DFT results

Formula  Symmetry  Method  Number of electrons in occupied 4d states per Y atom  E<sub>F</sub>-referenced center of mass of the occupied Y 4d partial DOS [eV]  Number of electrons in occupied 5d states per Ir atom  E<sub>F</sub>-referenced center of mass of the occupied Ir 5d partial DOS [eV]  Number of electrons in occupied 3p states per Al atom  E<sub>F</sub>-referenced center of mass of the occupied Al 3p partial DOS [eV]
orthorhombic Y<sub>2</sub>Ir<sub>3</sub>Al<sub>5</sub>  Cmc2<sub>1</sub>  r2SCAN  2.1  -2.85  8.2  -2.91  2.1  -3.41